Calculated properties

AlCuTeS in #9, (1 1 0)-oriented surface, outermost layer Cu, subsurface Te and Cu, from the bulk band edges; HSE06; electron affinity 3.07 eV
CaFe2O(BO3)2 in R32, (0001) surface, ending in half a plane of Ca over O3B, from the bulk band edges; HSE06; electron affinity 1.21 eV